the fcc Cu(111) / 3 atomic planes of N-terminated rock-salt TiN(111) / hcp Ru(0001) junction, listed from the bottom up, matched at 13:9:12 surface cells, strained by up to 2.5%, each crystal's close-packed rows turned from the last one's by 14° then 30° / r²SCAN (remark: an idealized interface) / electrons lost per unit area by the lower Cu (Bader analysis, negative if gained): 4.4 e/nm² / net Bader charge per unit area of the TiN: -10.4 e/nm² / upper ruthenium net Bader charge per unit area: 6.0 e/nm²
gas-phase dissociative ionization e⁻ + AlH(NHMe) → AlH + NHMe⁺ (rearranged) + 2 e⁻ / B2GP-PLYP-D3(BJ)//ωB97X-D3(BJ) (remark: not checked against measurements) / thermodynamic energy threshold E_thr at 0 K: 8.76 eV
gaseous NbH3⁻, anion of: niobium trihydride / ωB97M-V//ωB97X-D3(BJ) / ground state multiplicity M: 4
O vacancy near the interface of La-doped HfO2/SiO2 on Si(001), 1.8 Å into the amorphous HfO2 from interface 2, the first interface of SiO2 with HfO2, total charge +1, reaction: H in the O vacancy → the vacancy + H on a nearby anion / r²SCAN + transition-state theory with a kT/h prefactor (remark: one path at one site in one model; the products have a lower arrangement; not checked against measurements) / log10 of the backward rate constant in s⁻¹, including ZPE correction, at 125 °C: 5.3 / log10 of the backward rate constant in s⁻¹, including ZPE correction, at 400 °C: 8.6
Mo(110) slab with a p(2×1) array of O adatoms in threefold-coordinated hollows (½ monolayer), surface Mo atom (bonded to O and 10 Mo, and to C of the adsorbate; 0.9 Å below the adsorbate-free surface's top heavy atom) beside intact adsorbed 1,3-dimethylimidazol-2-ylidene, coverage 0.89 per nm² / r²SCAN ΔSCF on r²SCAN+rVV10 geometries (remark: its lab check passed, but had no case like this) / molybdenum 3d5/2 electron binding energy below the Fermi level after calibration against a single experimental peak: 228.11 eV / Mo 3d5/2 binding energy shift relative to the substrate peak: 0.21 eV / Mo 3d5/2 initial-state shift vs. the substrate line: 0.38 eV / relaxation contribution to the Mo 3d5/2 chemical shift with respect to the substrate peak: -0.17 eV
Ir–O bond cleavage on electron attachment to gas-phase IrO giving O⁻ and neutral Ir / r²SCAN-D4//ωB97X-D3(BJ) (remark: not checked against measurements; includes a large, rough spin-orbit shift; a ground state's spin is unsure) / thermodynamic energy threshold E_thr at 0 K: 3.45 eV
CuAl2 (I4/mcm), O trapped at a vacancy of Al / RPBE on rescaled r²SCAN geometries (remark: not checked against measurements) / log₁₀ c_v for 50% O trapping at 100 °C (c_v in vacancies per host atom): -5.7 / log₁₀ c_v for 50% O trapping at 400 °C (c_v in vacancies per host atom): -3.5 / log₁₀ c_v for 50% O trapping at 800 °C (c_v in vacancies per host atom): -2.5
wurtzite AlN (P63mc), V on Al's site, charge +2, no free-carrier scattering, 1e20 defects/cm³ / HSE06 (partly with r²SCAN force constants) + T-matrix and Boltzmann transport (remark: the same calculation in r2SCAN missed its lab check on dopants that give free carriers; the defect's scattering is probably a little low) / mean inverse phonon lifetime at 2 THz from defect-induced force-constant changes alone: 0.15 ns⁻¹ / mean inverse phonon lifetime at 3 THz from defect-induced force-constant changes alone: 0.72 ns⁻¹ / mean inverse phonon lifetime at 4 THz from defect-induced force-constant changes alone: 2.2 ns⁻¹ / mean inverse phonon lifetime at 6 THz from defect-induced force-constant changes alone: 11 ns⁻¹ / mean inverse phonon lifetime at 8 THz from defect-induced force-constant changes alone: 44 ns⁻¹ / mean inverse phonon lifetime at 12 THz from defect-induced force-constant changes alone: 90 ns⁻¹
gaseous NbCl4(NHMe), name: tetrachloro(methylamido)niobium / binary-encounter-Bethe (BEB) theory on Hartree-Fock orbitals with an ωB97M-V threshold (remark: not checked against measurements; Hartree-Fock's electronic state may differ from DFT's) / Maxwell-averaged electron ionisation rate coefficient ⟨σv⟩ at T_e = 2 eV: 3e-16 m³/s / Maxwell-averaged electron ionisation rate coefficient ⟨σv⟩ at T_e = 3 eV: 3e-15 m³/s / Maxwell-averaged electron ionisation rate coefficient ⟨σv⟩ at T_e = 5 eV: 2.3e-14 m³/s / Maxwell-averaged electron ionisation rate coefficient ⟨σv⟩ at T_e = 10 eV: 1.3e-13 m³/s
excess Cu atom in non-crystalline Hf₂Si₂O₅N₂, charge +1, mean over cells / r²SCAN (remark: not checked against measurements; a learned potential made the glass) / migration barrier over 10 Å from the lowest-energy site: 1.61 eV
low-density amorphous InGaZnO₄ (mass density 4.75 g/cm³) containing an O_i defect, charge -2, as an oxide ion, with O bonded to Ga at 1.91 Å, In at 2.17 Å, In at 2.21 Å, Zn at 2.34 Å / r²SCAN (remark: a learned potential made the glass) / ω_max of the defect (harmonic, host fixed): 581 cm-1 / AIM charge q(O) of that atom: -1.34 e
Si(100)-(2×1), with one OH and one H on each dimer, and every OH on the same side of the row, reaction O-[C3H9Si]* + MoO2Cl2 → O-MoOCl2(O[C3H9Si])* at a full inhibitor layer of (dimethylamino)trimethylsilane (bound by SiMe3(NMe2) + H* → SiC3H9* + C2H7N; 3.4 per nm²), less one molecule per cell,, 1.18 nm² cell, gas at 10 Pa / transition-state theory on optB88-vdW//r²SCAN+rVV10 (remark: not checked against measurements; the product can fall back, so it assumes a further step that takes 1 s; with estimated vibrations) / log10 of the net turnover frequency in s⁻¹ at 250 °C, neglecting competing reactions: -7.3 / log10 of the net turnover frequency in s⁻¹ at 400 °C, neglecting competing reactions: -8.4 / log10 of the net turnover frequency in s⁻¹ at 550 °C, neglecting competing reactions: -9.4
the aqueous cleavage of the Si-O bond of Si(OSiH3)2F-OSiH3 (a cluster model of SiO2) by water (helped by H3PO4), 3 further explicit waters, etchant at 1 mol/L, associative path / LC-ωPBE-D3(BJ)/SMD//B3LYP-D4 (remark: this method missed its lab check; the change with temperature is unreliable) / log10 of the reaction rate per bond in 1/s from the Eyring equation at 80 °C with 1 M etchant: 2.0 / log10 of the reaction rate per bond in 1/s from the Eyring equation at 160 °C with 1 M etchant: 2.0
beta-Si3N4 (P63/m), Ge on Si's site next to Si on N's site, charge +3, Cs symmetry, local vibrational mode: the 3rd highest of 4, mostly of atoms other than the defect's Si, in a phonon gap / r²SCAN (remark: its lab check passed, but had no case like this; may lie within the host's longitudinal optical band) / harmonic wavenumber ν̃: 765 cm-1
4H-silicon carbide, interstitial W, 4H polytype, charge 0, atom: C with 4 Si at 1.87 to 2.02 Å and 1 W at 2.33 Å, 2.3 Å from the defect / HSE06 ΔSCF on r²SCAN geometries (remark: such values missed their lab check) / ΔE_B(C 1s) relative to the same site in the perfect lattice: 0.46 eV / C 1s core-level binding energy shift relative to the average over C sites in the perfect crystal: 0.48 eV
rearranged clean β-Ga₂O₃(010) following O → 2 Br substitution at 5.1 sites/nm², reaction O(surface) + Br2(g) → 2 Br(surface) + 1/2 O2(g), 1.37 nm² cell / r²SCAN+rVV10 (remark: not checked against measurements; a rebuilt layer, which a real surface needn't reach) / ΔE_r averaged over coverage from 0 to this value: -0.60 eV
isolated neutral C–Bi diatomic system, lowest electronic state found, relative to the separate atoms / scalar-relativistic LDA (remark: not checked against measurements) / E_int at R = 0.2 Å: 7891.5 eV / E_int at R = 0.25 Å: 4925.5 eV / E_int at R = 0.3 Å: 3228.8 eV / E_int at R = 0.35 Å: 2189.5 eV / E_int at R = 0.4 Å: 1539.8 eV / E_int at R = 0.45 Å: 1115.8 eV
freestanding (111)-oriented ZrO₂ thin film 3 cation layers thick, cut from the ferroelectric orthorhombic Pca2_1 phase, polar axis c, with 4 × (O replaced by 2 F) on each face per 46 Å² cell / one-shot HSE06 on r²SCAN+rVV10 orbitals and geometries (remark: not checked against measurements; includes the effect of the field from its faces' net charge; it may have no barrier to the lower form; only metastable) / area-normalized excess energy ΔE/2A (average of both faces, relative to the crystal and free HF and H₂O at 0 K): -0.892 J/m² / formation energy relative to bulk monoclinic P21/c and gas-phase HF and H₂O at 0 K: -362.0 meV per cation / oxygen-to-fluorine substitution energy of the bare film per O replaced by 2 F (reactant HF, byproduct H₂O, negative if favorable): -1.488 eV
rutile tin dioxide, Nb replacing Sn / HSE (remark: a further charge may be stable; this method missed its lab check) / highest stable defect charge state: 1 e / lower end of the stable charge-state range: 0.00 e
clean Ru(0001) surface, reaction RuCpEt(CO)2 → C9H9O2Ru* + H* (by C-H scission; RuCpEt(CO)2 = dicarbonyl(cyclopentadienyl)(ethyl)ruthenium) at a full inhibitor layer of butanethiol (bound by BuSH → C4H9S* + ½ H2; 5.7 per nm²), 1.57 nm² cell, gas at 10 Pa / transition-state theory on optB88-vdW//r²SCAN+rVV10 (remark: not checked against measurements; from a constrained structure, not a true saddle; the final products' energy is unknown; the inhibitors move aside, over an unknown barrier; with estimated vibrations) / log10 of the net turnover frequency in s⁻¹ at 150 °C, neglecting competing reactions: -61.6 / log10 of the net turnover frequency in s⁻¹ at 250 °C, neglecting competing reactions: -50.4 / log10 of the net turnover frequency in s⁻¹ at 350 °C, neglecting competing reactions: -42.8
appearance of Lu⁺ from gas-phase LuF under electron impact (co-products: F + 2 e⁻) / PBE0-D3(BJ)//ωB97X-D3(BJ) (remark: not checked against measurements) / thermodynamic energy threshold E_thr at 0 K: 12.70 eV
layer of F(ads) on (Mo,N)-terminated β-Mo₂N(001), 1.08 nm² cell / rev-vdW-DF2 (remark: the surface itself rearranges; may be far too high, as forms that rebuild the surface were set aside) / work function of the adsorbate-covered surface at 22.2 per nm²: 7.40 eV / mean atoms-in-molecules (Bader) net charge per adsorbate at 22.2 per square nanometre: -0.55 e
monoclinic hafnium oxide, Ti replacing Hf, neutral, averaged over directions / r²SCAN + T-matrix and Boltzmann transport (remark: this method missed its lab check; the host's anharmonic force constants fit less well than usual) / critical defect density n_c for a 10% loss of lattice thermal conductivity (LTC) at 300 K: 1.6e+20 cm⁻³
AlH(CH₃)₂* dissociation to Al(CH₃)₂* + H* on the (110) face of the γ phase of TiAl, Al-terminated / RPBE//rev-vdW-DF2 (remark: further bonds break past the saddle) / E_TS − E_IS, with the adsorbed reactant as initial state: 0.04 eV / TS energy vs. gas-phase reactant: -0.81 eV
first transition state in the aqueous cleavage of the Hf-O bond of Hf(OH)3-OTi(OH)3 (a cluster model of doped or mixed HfO2) by H2O2 (keeping its O-O bond), 3 further explicit waters, etchant at 1 mol/L, a path on which the metal first binds the new group; at this point: Hf-O forms and 2 H transfers / B3LYP-D4/C-PCM / d(Hf–O) for the bond to the leaving group: 2.058 Å / unsigned wavenumber of the imaginary mode: 616 cm-1
amorphous Al2O3 with 7.2 F per nm², Cl atom (bonded to Si, and to Al of the surface) of intact adsorbed SiMe3Cl, coverage 0.90 per nm² / PBEsol ΔSCF on r²SCAN+rVV10 geometries (remark: not checked against measurements; one small patch, and a learned potential made the glass; the surface is metastable, as it has a lower form) / Cl 2p3/2 BE shift (ref. Si-bonded Cl in TMCS gas): 1.10 eV
ZrO₂ (polar orthorhombic, Pca2_1) co-doped with Al on 12.5% and Ge on 6.25% of cation sites, with charge-compensating vacancies on 3.12% of the O sublattice, stress-free, one quasi-random Zr26Al4Ge2O62 cell / DFT-LDA (remark: not checked against measurements; the polar phase is strongly distorted; uncertain, as one strain is very soft) / Hill bulk modulus, B_H: 167 GPa / shear modulus (Voigt–Reuss–Hill average): 62 GPa
isolated neutral He–Ca diatomic system, lowest electronic state found, relative to the separate atoms / scalar-relativistic LDA (remark: not checked against measurements) / E_int at R = 0.25 Å: 678.9 eV / E_int at R = 0.3 Å: 470.4 eV / E_int at R = 0.35 Å: 333.2 eV / E_int at R = 0.4 Å: 240.6 eV / E_int at R = 0.45 Å: 177.2 eV / E_int at R = 0.5 Å: 133.3 eV
1L-SnSe in the SnS-type phase, at +2% strain along the armchair axis with the other axis held, in a form with the polar displacement turned along the zigzag axis, on the polar form's lattice / GGA-PBEsol (remark: not checked against measurements) / E − E_polar: 3.42 meV per 4-atom cell
the gas-phase reaction AlMe2(NHtBu) → AlMe2 + NHtBu / a collision-limit estimate on r²SCAN-D4//PBE0-D3(BJ) (remark: not checked against measurements) / maximum possible log10 k∞ at 200 °C, k∞ in s⁻¹: -24.3 / maximum possible log10 k∞ at 300 °C, k∞ in s⁻¹: -16.6 / maximum possible log10 k∞ at 400 °C, k∞ in s⁻¹: -11.1
elementary step CHCHCH* → CHCHC* + H* on the Ni-terminated (100) surface of δ-Ni₂Si (axes b < a < c) / rev-vdW-DF2 / length of the breaking C-H bond in the transition state: 1.74 Å / modulus of the imaginary harmonic frequency of the transition structure on a rigid slab: 608 cm-1 / net Bader charge on the adsorbate in the activated complex: -1.29 e / ZPE(TS) − ZPE(reactant state): -0.15 eV
gaseous triethylgallium (GaEt3), Ga atom (bonded to 3 C), isolated molecule / HSE06 ΔSCF on r²SCAN+rVV10 geometries (remark: its lab check passed, but lacked some of these elements) / Ga 2p3/2 binding energy shift relative to Ga bonded to 3 C in gas-phase trimethylgallium: -0.39 eV